First-principles data

r2SCAN+rVV10 predicts that Sr6As3N in P21/c has a hole eff. mass (2° from ab-plane normal) of 1.5 m_e, a b-axis hole effective mass of 2.9 m_e and a hole eff. mass (2° from a) of 3.4 m_e.